Calculated properties

Within HSE06 on r2SCAN+rVV10 geometries, Ca-doped, O-deficient tetragonal ZrO2 (P42/nmc) with Ca on 6.25% of cation sites and compensating vacancies on 3.12% of O sites (lattice-matched to the polar phase's (001) plane under +2% biaxial strain, own minimum-energy orientation, cation disorder from a single Zr30Ca2O62 SQS) (remark: not checked against measurements; the tetragonal cell is distorted, and is tetragonal only on average) is found to have a calculated energy band gap (counting any defect levels) of 5.36 eV.
Within r2SCAN+rVV10, a surface O atom (bonded to H and 2 Zn; accepting an H bond from O; 0.1 Å above the adsorbate-free surface's top heavy atom) beside reacted iPrOH (split into C3H7O (on Zn) and H (on O)) on (0001) face of wurtzite-structure ZnO after hydroxylation, carrying 5.6 OH bridges per nm² (coverage = 0.92/nm2) (remark: the slab has an unscreened polarization field; other products may be lower) is found to have a bond length d(O-H) of 0.96 Å, a smallest bond length d(O–Zn) of 2.07 Å, a largest bond length d(O–Zn) of 2.11 Å and a H···A distance as acceptor A in O–H···A of 1.76 Å.
Within GGA-PBEsol, an α-In2Se3-type monolayer of GaInSe2Te (Se-Ga-Te-In-Se from the bottom) (the polar form is the one with its fourfold metal below, in a form with sixfold metals and the middle anion centred (AbCaB), on the polar form's lattice) (remark: not checked against measurements; rough, as the gap is nearly or fully closed; the gap closes away from the polar form, so it's sensitive to the k-mesh) is found to have a ΔE_tot w.r.t. the polar polymorph of 144.10 meV per 5-atom cell.
Within RPBE, a lone Co adatom on Cu(111) with Co substituting for one in four surface-layer atoms (remark: not checked against measurements; the added element's arrangement is assumed) is found to have an Ed (hopping, easiest direction) of 0.561 eV and an adatom–surface atom exchange barrier, Eex of 1.150 eV.
An O atom (bonded to 3 Ga; 3.25 Å from the defect) at interstitial H (charge +1; as a hydroxyl; nearest metals Ga at 2.4 Å, Ga at 2.5 Å, Ga at 2.8 Å, Ga at 3.0 Å and Ga at 3.1 Å) in Ga2O3 in the amorphous state was studied in r²SCAN (remark: such values missed their lab check; a learned potential made the glass; includes a lasting rearrangement of the glass), where its electric quadrupole coupling constant C_Q of the O-17 nucleus equals 5.55 MHz and its quadrupolar asymmetry equals 0.50.
An O vacancy (charge +1) in gallium zinc oxide (amorphous, 1 Ga per 1 Zn) was studied in r²SCAN (remark: not checked against measurements; a learned potential made the glass; such forms are almost never the stable ones; some sites may ionize in a larger cell; some sites aren't minima in HSE06), where its rms width of the whole ESR spectrum from In, Ga and H hyperfine splittings (mean of 37 sites) equals 66.0 mT, its σ of the entire EPR pattern (In, Ga and H hfs), min of 37 sites equals 2.7 mT, its largest overall EPR linewidth (standard deviation) from In, Ga and H hyperfine interactions across 37 sites equals 166.9 mT and its SD (1σ) of the rms width of the whole EPR hyperfine pattern (In, Ga and H nuclei, 37 sites) equals 42.6 mT.
Ag on Zn's site next to Cl on S's site in zinc-blende ZnS (F-43m) (in its lowest form at each charge) was studied in HSE (remark: not checked against measurements), where its ε(+/0) − Ev equals 0.19 eV, its pressure coefficient of ε(+1/0) − EV equals -8 meV/GPa and its pressure coefficient of the energy separation from the (+1/0) level up to the CBM equals 71 meV/GPa.
the reaction MoCp(CO)2(NO)(g) + 4 H2(g) → Mo(s) + HCN(g) + 3 CO(g) + 3 CH4(g) was studied in RPBE//rev-vdW-DF2 (remark: this method missed its lab check, putting depositions too far uphill), where its electronic energy of reaction equals -1.14 eV, its Gibbs free energy of reaction at 200 °C and 1 bar partial pressure of each gas equals -2.59 eV, its Gibbs free energy of reaction at 300 °C and 1 bar partial pressure of each gas equals -2.96 eV and its Gibbs free energy of reaction at 400 °C and 1 bar partial pressure of each gas equals -3.32 eV.
Within r2SCAN with semicore states, a Ga atom (bonded to 5 O at 1.91 to 2.01 Å) in amorphous In-Ga oxide (In:Ga = 2:1) (defect-free, quenched sample 7) (remark: such values missed their lab check; a learned potential made the glass) is found to have a C_Q (e²qQ/h) of ⁷¹Ga of 26.3 MHz.
Within r2SCAN+rVV10, Bi-doped Al(111) with 0.25 ML Bi substituted in the surface layer (remark: the added element's arrangement is assumed) is found to have a work function φ of 4.15 eV.
the reaction Zr(CH3O)(MeCp)* → Zr(MeCp)* + CH3O* on Si-terminated ZrSi2(021) (axes c < a < b) was studied in RPBE//rev-vdW-DF2 (remark: this method puts whole depositions too far uphill), where its energy of reaction with all species adsorbed separately equals -0.42 eV.
substitutional Rh at a site 2.3 Å below the Ru(10-11) surface was studied in r2SCAN+rVV10 on rescaled rev-vdW-DF2 geometries (remark: the same calculation in rev-vdW-DF2 missed its lab check on pure metals), where its energy to replace one ruthenium atom with rhodium using the elemental solids as reservoirs equals 0.15 eV and its impurity segregation energy, E(this site) − E(same site type 4.4 Å deep) equals 0.17 eV.
Within ωB97M-V/C-PCM//B3LYP-D4, the scission of the Si-N bond of Si(OH)3-NHSiF3 (a Si3N4 model cluster) by OH⁻ in aqueous solution (associative pathway, 3 additional explicit waters, etchant concentration 1 mol/L) (remark: this method missed its lab check; ωB97M-V's Si-N barriers are far below those from measured etch rates) is found to have a Gibbs free energy barrier at 25 °C (largest rise from the reactants or any preceding minimum) of 59.1 kJ/mol and a log10 k (Eyring, per bond, k in s⁻¹, 25 °C, 1 M etchant) of 2.4.
a V_O carrying 2 extra H atoms near the GeO2/Ge(001) heterointerface (depth in a-GeO2 = 0.4 Å, relative to interface 1) was studied in HSE (remark: one site in one model; not checked against measurements), where its passivation energy relative to H2 molecules (negative if exothermic) with the Fermi level at Ge midgap equals -0.70 eV.
An added F atom (bonded to 2 W at 2.10 to 2.11 Å with an angle of 100°; 2.1 Å into the monolayer WSe2 from the interface) at a Se vacancy with added 2 F (charge -1; spin moment 1 μB; 1.3 Å into the monolayer WSe2 from the interface) in a stack of amorphous HfO2 on monolayer WSe2 was studied in r2SCAN ΔSCF on HSE06+D3(BJ) geometries (remark: atoms' shifts narrowly missed their lab check; one small model of the interface; the mean of any spin-split line), where its F 1s binding energy referenced to the valence band maximum of monolayer WSe2, single-line calibrated equals 684.30 eV.
Within r2SCAN with semicore states, an O atom (bonded to 2 Ga and 1 Zn at 1.83 to 1.95 Å) (the higher in coupling of 2 such) in gallium zinc oxide (amorphous, 5 Ga per 1 Zn) (defect-free, melt-quenched sample 8) (remark: such values missed their lab check; a learned potential made the glass) is found to have an electric quadrupole coupling constant C_Q of the O-17 nucleus of 5.35 MHz.
Within r2SCAN on r2SCAN+rVV10 geometries, a C atom (in CH3; bonded to 3 H, and to 2 Hf of the surface) of reacted AlMe2(OiPr) (split into C4H10AlO (on Hf and O) and CH3 (on Hf)) on clean m-HfO2(001) (coverage = 0.95/nm2) (remark: the surface is metastable, as it has a lower form; other products may be lower) is found to have an atoms-in-molecules (AIM) charge on C in the ground state of -0.64 e, a C Bader charge (core-hole state, incl. hole charge) of -1.29 e and a number of electrons gained by the adsorbate on core-hole formation from Bader analysis, which overestimates the charge transfer of 0.27.
A pair made of a substitutional Cl impurity at the O site and a substitutional La impurity at the Zr site in monoclinic ZrO2 (charge +1, spin 1/2, on the O site with 3 Zr at a mean 2.09 Å, about C1 symmetry, nucleus: O with 3 Zr at 2.22 to 2.32 Å and 1 Cl at 2.35 Å, with the most spin) was studied in HSE (remark: this charge is never the stable one), where its net p-electron spin within the atom's projector augmented-wave sphere equals 0.633 electrons.
the third transition state in the aqueous cleavage of the Si-O bond of Si(CF3)(OH)2-OSiH3 (a cluster model of a low-k film or a silane's monolayer) by HF2⁻ (3 further explicit waters, etchant at 1 mol/L, associative path; at this point: Si-O breaks) was studied in B3LYP-D4/C-PCM, where its length of the Si–O bond to the leaving group equals 2.277 Å and its modulus of the imaginary frequency ωi equals 122 cm^-1.
An O atom (bonded to 3 In and 1 Ga; to 2 In and 1 Ga without the defect; 2.92 Å from the defect) at an O vacancy with one H 3.7 Å away (charge -1; as H on metal; the missing O was bonded to 1 In and 2 Ga; the metals nearest to the vacant site are In at 1.5 Å, In at 2.0 Å, In at 2.4 Å, In at 3.3 Å and Ga at 3.3 Å) in indium gallium oxide (amorphous, 1 In per 1 Ga) was studied in r²SCAN (remark: such values missed their lab check; a learned potential made the glass; it may ionize in a larger cell; metals trap two of the electrons, and in HSE06 such forms are almost never as stable as charge +1), where its electric quadrupole coupling constant C_Q of the O-17 nucleus equals 1.36 MHz and its quadrupolar asymmetry equals 0.07.
The reaction N2H4(g) → NH2* + NH2* (dissociative adsorption; NH2 goes to the Ga atom and NH2 to the N atom) at two top atoms that face each other across a trough (bare Ga and bare N) on clean GaN(10-10) surface (surface cell area 1.32 nm²) was studied in transition-state theory on ωB97M-V//r2SCAN+rVV10 (remark: r2SCAN+rVV10 missed its lab check on barriers), where its log10 r (r in s⁻¹ per free site), from the gas phase at 1 Torr and 700 °C equals -2.3, its log10 r (r in s⁻¹ per free site), from the gas phase at 1 Torr and 900 °C equals -1.4, its log10 r (r in s⁻¹ per free site), from the gas phase at 1 Torr and 1100 °C equals -0.7, its log10 k_ads→TS (k in s⁻¹) at 700 °C equals -0.5, its log10 k_ads→TS (k in s⁻¹) at 900 °C equals 2.1 and its log10 k_ads→TS (k in s⁻¹) at 1100 °C equals 4.0.
Within HSE, an O vacancy with added 2 H near the interface of SiO2 on the polar faces of 4H-SiC (model 3) (0.8 Å into the amorphous SiO2 from interface 1, the Si face, (0001), of 4H-SiC against SiO2) (remark: one site in one model) is found to have a net spin magnetic moment in charge state -1 of 1 μ_B and a maximum Hirshfeld spin moment on a single atom (Si), charge state -1 of 0.36 μ_B.
The band of the rock of NH2 bonded to Si (3 modes per cell) at the reacting site before the step N-H* + Si(nPr)Cl3 → N-Si(nPr)Cl2* + HCl on β-Si3N4(0001) with 6.0 NH2 and 6.0 NH per nm² (1.5 nm² cell) was studied in GGA-PBEsol (remark: not checked against measurements; rough, from few k-points), where its IIR per cell (in-plane, x + y) equals 330 km/mol.
The band of the Si-O stretch of O bonded to Ga and Si (one mode per cell) at the reacting site after the step O-SiH2(NEt2)* + H2O → O-SiH2(OH)* + HNEt2 (earlier: SiH2(NEt2)2 binds at O-H and loses NEt2 as HNEt2) on InGaZnO4 (amorphous, surface OH: 6.9 nm⁻²) (1.2 nm² supercell) was studied in GGA-PBEsol (remark: not checked against measurements; one small patch, and a learned potential made the glass; the product may have lower forms), where its per-cell infrared absorption intensity for light polarized normal to the surface equals 6.3 km/mol.
Within transition-state theory on r2SCAN+rVV10, the reaction O-Si(SiCl3)Cl2* + H2O → O-Si(SiCl3)Cl(OH)* + HCl (co-reactant's ligand exchange; following O-H* + Si2Cl6 → O-Si(SiCl3)Cl2* + HCl; the grafted Si is bonded to one O and two OH of the surface; SiCl3 = trichlorosilyl) on (0001) surface of α-Al2O3, hydroxylated with 15.3 bridging OH per nm² (1.37 nm² surface cell) (remark: this method missed its lab check on barriers; the products lie above the transition state; the saddle may be that of another motion) is found to have a log10 of the barrier-crossing rate in s⁻¹ per vacant site from the gas phase at 300 °C and 1 Torr of 4.9, a log10 of the barrier-crossing rate in s⁻¹ per vacant site from the gas phase at 400 °C and 1 Torr of 4.6, a log10 surface reaction rate constant (s⁻¹, from the adsorbed state, 100 °C) of 6.1, a log10 surface reaction rate constant (s⁻¹, from the adsorbed state, 200 °C) of 7.4, a log10 surface reaction rate constant (s⁻¹, from the adsorbed state, 300 °C) of 8.2 and a log10 surface reaction rate constant (s⁻¹, from the adsorbed state, 400 °C) of 8.9.
thermal MoSi2 ALD (MoOCl4 → Si2H6) on the Si-terminated (10-11) face of hexagonal-phase MoSi2 (doses: 10 Pa for 2 s then 100 Pa for 10 s, with 5 s purges) was studied in a mean-field microkinetic model on rev-vdW-DF2 (worse than guessing on published processes) (remark: this model missed its lab check; some by-products' volatility is assumed; whether it grows is reversed if a metal atom can join or leave the film with one halogen; saturation is unsure, as dense layers rebuild the surface; no growth of MoSi2; that may be false, as this functional puts deposition too far uphill; the amount may depend on the film's assumed reach), where its net Mo atom uptake per ALD cycle at 300 °C equals -0.030 atoms/nm² and its net Si atom uptake per ALD cycle at 300 °C equals -0.059 atoms/nm².
A pair made of a substitutional C impurity at the O site and a substitutional Mg impurity at the Hf site in HfZrO4 (hafnium zirconium oxide) (#7) (polar orthorhombic phase, Hf and Zr in alternate (001) planes, charge +1, spin 1/2, on the O site with 2 Hf and 1 Zr at a mean 2.11 Å, about C1 symmetry, nucleus: Mg with 6 O at 1.95 to 2.31 Å and 1 C at 2.23 Å, part of the defect, 2.23 Å from the atom with the most spin) was studied in r2SCAN on HSE06 geometries (remark: this charge is never the stable one), where its CQ(²⁵Mg) equals -8.87 MHz and its spin-up minus spin-down electron count in the atom's Voronoi cell equals 0.018 electrons.
A substitutional Cr impurity at the Ta site in trigonal Ta2N (tantalum nitride) (#162) was studied in PBEsol on r2SCAN geometries (remark: not checked against measurements), where its heat of solution of chromium (references: bulk Cr and bulk Ta) equals 1.51 eV.
Within HSE06-D3(BJ)//r2SCAN+rVV10 with a ωB97M-V cluster correction, the etch step (*C)2(*CH)CH + NF2(g) → (*C)2(*CH)C• + NHF2(g) (NF2• taking H) on diamond(100)-(2×1), with one H on each dimer atom (1.01 nm² cell) (remark: not checked against measurements; the product is barely a minimum) is found to have a relative energy of the adsorbed product state (separated reactants = 0) of 0.99 eV and a desorption energy of the gas-phase product of 0.35 eV.
An O atom (bonded to H and C, and to 2 Ta of the surface) of intact adsorbed HCOOH on Ta(110) (clean surface) (coverage = 0.81/nm2) was studied in PBEsol ΔSCF on r2SCAN+rVV10 geometries, where its O 1s core-level binding energy relative to EF (calibrated against one experimental peak) equals 534.24 eV.
an interface-adjacent O vacancy for o-HfO2(100) on a-SiO2 (5.8 Å into the orthorhombic HfO2 from interface 1, total charge 0, reaction: among the atoms of the O vacancy + H2, a step that breaks Hf-H and forms Hf-H and Hf-H) was studied in RPBE (remark: one path at one site in one model; a more direct path may be much lower; a doubtful saddle; no saddle lies above both ends; not checked against measurements), where its Ea,rev equals 0.74 eV.
Within optB88-vdW on rev-vdW-DF2 geometries, an ordered monolayer of the sulfonic acid C8H18O3S (R-SO3H → RSO3* + H*, R = octyl, H* on a surface anion) on clean AlN(10-10) surface (grafting density 2.59 molecules/nm², 2 per simulation cell) (remark: this kind of calculation missed its lab check; such changes were mostly too negative) is found to have a work function shift ΔΦ on coating (vacuum-level step, excluding band bending) of -0.33 eV.